Calculated properties

crystal & system & functional & remark & ΔE$_{seg}$ for the lowest-energy segregation site, bulk Rh interstitial reference (negative = attractive) [eV] \\
\hline
C at the Rh(111)/TiN(001) coincidence interface & areal solute density 1/1.00 nm⁻², commensurate 16:11 surface cells, θ = 4.3°, ε(TiN) = 2.4%, -0.8% & RPBE & not checked against measurements; an idealized interface, with no sites tried inside the TiN & -0.66 \\